Calculated properties

## Mg$_2$CdZnTe$_4$ (space group Cm), -1.5% strain along the [001] axis, no transverse cell relaxation
GLLB-SC results
reciprocal of the direction-averaged inverse hole effective mass: 0.415 m₀

## B4 magnesium selenide, -2.25% strain along the [11$\bar{2}$0] axis, no transverse cell relaxation
r2SCAN results
reciprocal of the direction-averaged inverse hole effective mass: 0.624 m₀
strain energy per atom: 3.290 meV/atom
stress along the uniaxial loading direction (positive for tension): -1.772 GPa

## rhombohedral potassium niobate, -3% biaxial strain parallel to (11$\bar{2}$0)
WC results
reciprocal of the direction-averaged inverse hole effective mass: 1.429 m₀
strain energy per atom: 23.82 meV/atom
mean in-plane stress (negative in compression): -11.02 GPa

## half-Heusler TiNiPb
PBEsol results
reciprocal of the direction-averaged inverse hole effective mass: 0.823 m₀
G$_{VRH}$: 59.96 GPa
modulus of elasticity (Hill average): 155.3 GPa
C$_{11}$: 216.4 GPa
C$_{12}$: 81.16 GPa

## monoclinic carbon tetrabromide, at 6 GPa
LDA results
reciprocal of the direction-averaged inverse hole effective mass: 2.984 m₀

## C$_5$H$_{12}$Cl$_2$N$_2$Pd (space group P2$_1$2$_1$2$_1$)
HSE06 results
remark: doubtful
reciprocal of the direction-averaged inverse hole effective mass: 4.140 m₀

## Ge₄SSeTe₂ (space group R3m), R3m order with 30% unlike pairs
SCAN results
reciprocal of the direction-averaged inverse hole effective mass: 0.311 m₀

## Pb3O4 (space group Pbam), +1% uniaxial strain along [100]
SOGGA11 results
reciprocal of the direction-averaged inverse hole effective mass: 0.840 m₀

## CH$_3$N$_3$O$_2$S (space group P$\bar{1}$)
LDA results
remark: doubtful
reciprocal of the direction-averaged inverse hole effective mass: 4.390 m₀

## Si$_2$PN$_3$ (space group P2$_1$)
LDA results
reciprocal of the direction-averaged inverse hole effective mass: 0.743 m₀

## Ga$_2$SiSe (space group I$\bar{4}$2d)
r2SCAN+D3(BJ) results
reciprocal of the direction-averaged inverse hole effective mass: 0.203 m₀
50th-percentile optical transition energy: 3.922 eV

## LiSb3O4Br2 (space group Amm2), +1% biaxial strain in the (100) plane
PBEsol results
reciprocal of the direction-averaged inverse hole effective mass: 0.850 m₀
strain energy per atom: 1.339 meV/atom
mean in-plane stress (negative in compression): 1.216 GPa

## Tl2HgSnS4 (space group C2)
rSCAN results
reciprocal of the direction-averaged inverse hole effective mass: 0.606 m₀

## AgCd$_2$AlSe$_4$ (space group Cm)
r2SCAN results
remark: doubtful
reciprocal of the direction-averaged inverse hole effective mass: 0.395 m₀

## CdAlPTe (space group R3m)
r2SCAN results
reciprocal of the direction-averaged inverse hole effective mass: 0.285 m₀
G$_{VRH}$: 27.89 GPa
modulus of elasticity (Hill average): 72.40 GPa
C$_{11}$: 98.46 GPa
C$_{12}$: 36.03 GPa

## LiTlO (space group C2/m)
r2SCAN+D3(BJ) results
reciprocal of the direction-averaged inverse hole effective mass: 0.618 m₀
total-energy difference E − E_Pmmn: 63.45 meV/atom

## C$_2$H$_6$Se$_6$ (space group P2$_1$/c)
MS1 results
remark: doubtful
reciprocal of the direction-averaged inverse hole effective mass: 2.158 m₀

## C$_6$H$_4$ClN$_3$ (space group P$\bar{1}$), at 1.5 GPa
r2SCAN+D3(BJ) results
remark: doubtful
reciprocal of the direction-averaged inverse hole effective mass: 3.481 m₀

## MgBe$_3$Ge$_4$P$_8$ (space group C2), (001)-plane biaxial strain: -2.25%, cell clamped out of plane
r2SCAN results
reciprocal of the direction-averaged inverse hole effective mass: 0.317 m₀
mean in-plane stress (negative in compression): -5.222 GPa

## C$_{18}$H$_4$Cl$_4$As$_4$S$_4$ (space group P$\bar{1}$), +1.5% uniaxial strain parallel to [001]
r2SCAN+D3(BJ) results
remark: doubtful
reciprocal of the direction-averaged inverse hole effective mass: 2.427 m₀

## K$_2$Li$_2$TiSe$_4$ (space group C222)
PBEsol results
reciprocal of the direction-averaged inverse hole effective mass: 0.801 m₀
50th-percentile optical transition energy: 4.925 eV

## CaZnO$_2$ (space group Pmmn)
r2SCAN results
remark: doubtful
reciprocal of the direction-averaged inverse hole effective mass: 0.890 m₀

## RaAs$_2$O$_6$ (space group P$\bar{3}$1m), +2.4% strain along the [1$\bar{1}$00] axis, no transverse cell relaxation
SOGGA results
remark: doubtful
reciprocal of the direction-averaged inverse hole effective mass: 2.298 m₀

## orthorhombic tridymite (silica) (space group C222$_1$)
GLLB-SC results
remark: doubtful
reciprocal of the direction-averaged inverse hole effective mass: 2.340 m₀